First-principles data

- HfTiRuN3 [P3m1], neutral V(Ti), 24-atom cell: DFT-PBEsol (remark: doubtful: the average over energy may be far from the value at the Fermi level itself, and can even change the other way) density of states within about 0.4 eV of the Fermi level 0.155 states/eV per atom
- CaAl2Si2 [P-3m1], under +1% of biaxial strain in the (0001) plane: DFT-PBEsol density of states within about 0.4 eV of the Fermi level 0.155 states/eV per atom
- Y5Ir3 [P4/ncc], Zr(Y) (10-fold site), 1 in 20: DFT-r2SCAN density of states within about 0.4 eV of the Fermi level 0.653 states/eV per atom
- LaS [I4/mmm]: DFT-PBE density of states within about 0.4 eV of the Fermi level 0.544 states/eV per atom, highest zone-centre vibration of the computed cell 251.9 cm⁻¹